DFT results

phonons alone in PBEsol, at 300 K run on Na2BH4 [P21/m] finished: electron mean free path at 300 K = 6.1 nm
phonons alone in PBEsol, at 300 K run on Mg4PdPt3 [P4/mmm] finished: electron mean free path at 300 K = 43.0 nm
phonons alone in PBEsol, at 300 K run on intermetallic SrGa2 [P6/mmm] finished: electron mean free path at 300 K = 6.8 nm
phonons alone in PBEsol, at 300 K run on titanium molybdenum boride (TiMoB4) [P6/mmm] finished: electron mean free path at 300 K = 5.7 nm
phonons alone in PBEsol, at 300 K run on niobium beryllium boride (NbBeB) [P-6m2] finished: electron mean free path at 300 K = 40.3 nm
phonons alone in PBEsol, at 300 K run on NaLaGe4 [P-3m1] finished: electron mean free path at 300 K = 22.8 nm
phonons alone in PBEsol, at 300 K run on intermetallic Li2AuSn [F-43m] finished: electron mean free path at 300 K = 12.2 nm
phonons alone in PBEsol, at 300 K run on B2 TiRu [Pm-3m] finished: electron mean free path at 300 K = 34.7 nm
phonons alone in r2SCAN, at 300 K run on Pa4Co4InSn3 [P-43m] finished: electron mean free path at 300 K = 2.8 nm
phonons alone in PBEsol, at 300 K run on RhSi [Pnma] finished: electron mean free path at 300 K = 6.5 nm
phonons alone in PBEsol, at 300 K run on lithium platinum silicide (Li3PtSi) [R3m] finished: electron mean free path at 300 K = 15.1 nm
phonons alone in r2SCAN, at 300 K run on Zr2TcIr [Fm-3m] finished: electron mean free path at 300 K = 36.1 nm
phonons alone in PBEsol, at 300 K run on NaRh2As2 [I4/mmm] finished: electron mean free path at 300 K = 5.3 nm
phonons alone in PBEsol, at 300 K run on NaTi2O2N [P-3m1] finished: electron mean free path at 300 K = 2.8 nm
phonons alone in PBEsol, at 300 K run on Li2Pt2B [Pbam] finished: electron mean free path at 300 K = 16.7 nm
phonons alone in PBEsol, at 300 K run on intermetallic LaZn5 [P6/mmm] finished: electron mean free path at 300 K = 6.5 nm
phonons alone in PBEsol, at 300 K run on intermetallic YZnAl [P63mc] finished: electron mean free path at 300 K = 23.1 nm
phonons alone in PBEsol, at 300 K run on zirconium nickel phosphide (ZrNiP) [P63/mmc] finished: electron mean free path at 300 K = 3.8 nm
phonons alone in r2SCAN, at 300 K run on Ti2ReGa [Fm-3m] finished: electron mean free path at 300 K = 8.2 nm
phonons alone in PBEsol, at 300 K run on strontium zinc iodide (Sr2Zn2I) [P63/mmc] finished: electron mean free path at 300 K = 8.2 nm
phonons alone in PBEsol, at 300 K run on intermetallic BaPdBi [P63/mmc] finished: electron mean free path at 300 K = 3.4 nm
phonons alone in PBEsol, at 300 K run on intermetallic Pd2CuIn [I4/mmm] finished: electron mean free path at 300 K = 33.2 nm
phonons alone in PBEsol, at 300 K run on yttrium nickel aluminum germanide (YNiAl4Ge2) [R-3m] finished: electron mean free path at 300 K = 20.8 nm
phonons alone in PBEsol, at 300 K run on lanthanum gallium nitride (La3GaN) [R-3c] finished: electron mean free path at 300 K = 3.5 nm
phonons alone in PBEsol, at 300 K run on sodium yttrium bismuth telluride (NaY3Bi2Te2) [R-3m] finished: electron mean free path at 300 K = 16.5 nm
phonons alone in PBEsol, at 300 K run on lithium ruthenium phosphide (LiRuP) [P4/nmm] finished: electron mean free path at 300 K = 10.1 nm
phonons alone in PBEsol, at 300 K run on hafnium telluride (Hf3Te2) [I4/mmm] finished: electron mean free path at 300 K = 4.9 nm
phonons alone in PBEsol, at 300 K run on ruthenium boride (Ru5B7) [P-6m2] finished: electron mean free path at 300 K = 24.5 nm
phonons alone in PBEsol, at 300 K run on nickel indium tin selenide (Ni3InSnSe2) [R-3m] finished: electron mean free path at 300 K = 4.9 nm
phonons alone in PBEsol, at 300 K run on S-phase MgCuAl2 finished: electron mean free path at 300 K = 22.4 nm
phonons alone in PBEsol, at 300 K run on palladium cadmium phosphide (Pd5CdP) [P4/mmm] finished: electron mean free path at 300 K = 15.6 nm
phonons alone in PBEsol, at 300 K run on Zr7Zn [Fmm2] finished: electron mean free path at 300 K = 1.4 nm